crystal, symmetry, system, functional, remark, result
(110) MgF2 surface, -, "ligand transfer F* + B(CH3)3 → CH3* + BF(CH3)2, which hands CH3 to a top Mg atom (originally bonded to 5 F), surface unit cell of 1.58 nm²", rev-vdW-DF2//r2SCAN+rVV10, r2SCAN+rVV10 missed its lab check on barriers; a lower path may exist, activation energy from the adsorbed state 2.11 eV; transition-state energy relative to the separated reactants 1.49 eV; reverse barrier height referenced to the adsorbed products 0.17 eV
MoP, P-6m2, "Pt migration by the vacancy mechanism, on P's site, paired with a vacancy of P, rich limits set by the pure elements or spontaneous vacancies, ignoring other compounds", RPBE on r2SCAN geometries, the same calculation in r2SCAN missed its lab check; diffusion in real samples may be far faster, "activation energy of diffusion with equilibrium vacancies, Mo-rich 2.99 eV; activation energy of diffusion with equilibrium vacancies, P-rich 4.25 eV"
"splitting of the germanium–oxygen bond of Ge(OH)3-OSiH3, a cluster mimicking the oxide formed from SiGe, by a water molecule in aqueous solution", -, "neat H₂O, associative path, 6 added explicit H₂O", r2SCAN-D4/SMD//B3LYP-D4, this method missed its lab check, "reactant-complex free energy at 25 °C, referenced to the free reactants 5.9 kJ/mol; Gibbs energy change from the separated reactants to the first intermediate (adduct) at 25 °C 15.7 kJ/mol; second-intermediate free energy referenced to the free reactants (adduct, 25 °C) 21.6 kJ/mol; free energy of the third activated complex (H transfer) relative to the sum of the individual reactant free energies at 25 °C 26.2 kJ/mol; Gibbs energy ΔG at 25 °C of the third intermediate (an adduct) referenced to infinitely separated reactants 28.9 kJ/mol; Gibbs free energy of the fourth transition state (Ge-O bond cleavage) relative to the separated reactants at 25 °C 34.6 kJ/mol"
WO3 in the amorphous state, -, "one H2 molecule, one amorphous cell, at the diffusion path's bottleneck, nearest atom 3.45 Å from its center in the gas-free matrix, minimum penetrant–matrix distance H–O 3.09 Å", r2SCAN on r2SCAN+rVV10 geometries, "not checked against measurements; a learned potential made the glass; its cells are open ones, with large voids; the top is approximate, as no saddle converged", "E_TS − E_gas for permeation (TS: highest point of the easiest path through the glass, gas: free-gas reference state) -0.01 eV; energy barrier for diffusion along the easiest path through the glass (highest point minus lowest-energy site) 0.07 eV"
sapphire (alumina), -, "Si–Ga defect pair (Si_Al–Ga_Al), charge +1, atom: Ga with 6 O at 1.88 to 2.18 Å, part of the defect", r2SCAN ΔSCF, "such values missed their lab check, which had only other elements", "ΔE_B(Ga 2p) relative to Ga_Al (q = 0) 0.45 eV; initial-state component of the Ga 2p XPS chemical shift, referenced to gallium substituting for aluminum in the 0 charge state 0.46 eV; final-state component of the Ga 2p CLS (vs. Ga_Al with q = 0) -0.01 eV"
the Σ3 (111)[1-10] symmetric tilt grain boundary in fluorite CoSi2, -, "pulled along its normal at 0 K with the lateral lattice held, 30-site bicrystal 3.8 Å across at its narrowest with boundaries 15 Å apart, 450 eV cutoff, strain counted from the clean bicrystal's length, tension positive", PBEsol, a lower structure of the boundary may exist; the cell has a further fault beside this boundary; not fully relaxed, normal stress σ_n (ε = 16.5%) 19.2 GPa; normal stress σ_n (ε = 18%) 18.6 GPa
"Mn/TiN(111) (single adatom, 1 ML NH adsorbed at next-layer N sites)", -, -, RPBE, the same calculation in r2SCAN+rVV10 missed its lab check on barriers; functionals disagree on its spin; an idealized termination, minimum activation energy for surface diffusion by hopping 0.594 eV
rutile germanium dioxide, "P42/mnm, No. 136", "Au incorporated on the Ge sublattice (Au_Ge), net spin moment: 1 μB for charge 0, 2 μB for charge -1", r²SCAN, "from an extrapolated curve; such barriers missed their lab check, and real ones can be far lower", "classical barrier to hole trapping by the defect in charge state -1, from configuration-coordinate curves 0.29 eV"